DFT results

| compound | case | theory | remark | result |
|---|---|---|---|---|
| bare NiSi(010), in the setting Pnma, whose b is the shortest axis | surface Ni atom (bonded to 4 Si, and to C of the adsorbate; level with the adsorbate-free surface's top heavy atom) beside reacted CF2 (split into CF (on Ni and Si) and F (on Si)), coverage 0.89 per nm² | PBEsol ΔSCF on r²SCAN+rVV10 geometries | its lab check passed, but had no case like this; the thin slab distorts; the surface is metastable, as it has a lower form; its calibration, in a metal, may not carry over; other products may be lower | Ni 2p3/2 core-level binding energy (CLBE, Fermi-level reference, aligned to one measured peak) 852.98 eV |
| clean NiAl(110) slab | surface Ni atom (bonded to 6 Al and 4 Ni, and to Cl and Ga of the adsorbate; 0.1 Å below the adsorbate-free surface's top heavy atom) beside reacted GaCl3 (split into Cl2Ga (on Al and Ni) and Cl (on Al and Ni)), coverage 1.08 per nm² | r²SCAN ΔSCF on r²SCAN+rVV10 geometries | its lab check passed, but had no case like this; other products may be lower | Ni 2p3/2 core-level binding energy (CLBE, Fermi-level reference, aligned to one measured peak) 852.54 eV; ΔEB(Ni 2p3/2) relative to the substrate line -0.33 eV; initial-state contribution to the Ni 2p3/2 core-level shift relative to the substrate peak -0.38 eV; final-state term of ΔEB(Ni 2p3/2) relative to the substrate peak 0.05 eV |